First-principles data

r2SCAN meta-GGA run on Y2Ir2Al [Immm] finished: calculated density = 9.70 g/cm³, signed distance to the hull of all other phases (positive above) = -25 meV/atom, atomisation energy per atom = 6.21 eV per atom, density of states at the Fermi level = 0.46 per eV per atom
r2SCAN meta-GGA run on Ga27GeAs26 [F-43m] finished: calculated density = 5.27 g/cm³, signed distance to the hull of all other phases (positive above) = 9 meV/atom, atomisation energy per atom = 3.30 eV per atom, density of states at the Fermi level = 0.14 per eV per atom
r2SCAN meta-GGA run on Zr2ON2 [C2/m] finished: calculated density = 6.18 g/cm³, signed distance to the hull of all other phases (positive above) = 59 meV/atom, atomisation energy per atom = 7.09 eV per atom
r2SCAN meta-GGA run on RuSi31 [I-43m] finished: calculated density = 2.51 g/cm³, signed distance to the hull of all other phases (positive above) = 83 meV/atom, atomisation energy per atom = 4.69 eV per atom
r2SCAN meta-GGA run on Ca15PdS16 [I4/mmm], spin polarization neglected finished: calculated density = 2.78 g/cm³, atomisation energy per atom = 4.86 eV per atom
r2SCAN+rVV10 run on LiRhAl2 [Fm-3m] finished: calculated density = 5.08 g/cm³, signed distance to the hull of all other phases (positive above) = -26 meV/atom, atomisation energy per atom = 4.46 eV per atom, density of states at the Fermi level = 0.35 per eV per atom
r2SCAN+rVV10 run on hexagonal ReB2 finished: calculated density = 12.72 g/cm³, signed distance to the hull of all other phases (positive above) = -92 meV/atom, atomisation energy per atom = 7.24 eV per atom, density of states at the Fermi level = 0.20 per eV per atom [measured: density 12.669 g/cm³ (X-ray)]
r2SCAN+rVV10 run on inverse perovskite La3InO finished: calculated density = 7.01 g/cm³, signed distance to the hull of all other phases (positive above) = -75 meV/atom, atomisation energy per atom = 5.26 eV per atom, density of states at the Fermi level = 0.52 per eV per atom
r2SCAN meta-GGA run on Zn16TeS15 [I-43m] finished: calculated density = 4.28 g/cm³, signed distance to the hull of all other phases (positive above) = 14 meV/atom, atomisation energy per atom = 3.13 eV per atom
r2SCAN meta-GGA run on Si31Bi [I-43m] finished: calculated density = 2.72 g/cm³, signed distance to the hull of all other phases (positive above) = 54 meV/atom, atomisation energy per atom = 4.54 eV per atom, density of states at the Fermi level = 0.15 per eV per atom